At the MS0 level, neutral Hg on the Se site in ordered Cd0.75Hg0.25S0.75Se0.25 in Amm2, #38 (32-site supercell) (remark: doubtful: the moment doesn't fit the electron count, so bands are partly filled on this k-mesh) shows a net spin moment of the cell of 1.556 μB and a largest spin moment on one atom of 0.152 μB. According to DFT (LDA), the Ag8Cu (0001) surface in R-3, #148 (film thickness 20.8 Å) has a density of states within about 0.2 eV of the Fermi level of 0.284 states/eV per atom.